Simulation summary

According to LAK with a full core hole on r²SCAN geometries, an O atom (neighbours Ga at 1.85 Å (which has 4 O), In at 2.09 Å (5 O), In at 2.23 Å (5 O); 2.83 Å from the defect) at an O vacancy (charge +2; the missing O was bonded to 3 In and 1 Ga; nearest metals In at 2.2 Å, Ga at 2.2 Å, In at 2.4 Å, In at 2.9 Å and Zn at 3.5 Å) in amorphous InGaZnO4 (a-InGaZnO4) (broadening of 1 eV, energy axis shifted so the ZnO peak matches experiment) (remark: not checked against measurements; a learned potential made the glass) has an O K-edge σ_abs at peak 1 of 4 of 0.95 Mb, an oxygen K-edge photoabsorption cross section at peak 2 of 4 of 0.83 Mb, an O K-edge absorption cross section at the 3rd of 4 peaks of 0.65 Mb and a σ_abs at the 4th of 4 O K-edge maxima of 0.33 Mb.